* CoIn3Al8Sb12 (No. 1): r²SCAN+rVV10 K0 54 GPa
* Lu2Co3Al (R-3m): DFT-r2SCAN K0 109 GPa
* (010) MoAlB MAB phase surface, sites: 1: RPA, on RPBE's structures hydrogen adsorption energy in the random phase approximation -0.68 eV
* LuPdAl (No. 189): DFT-r2SCAN heat of formation -0.90 eV per atom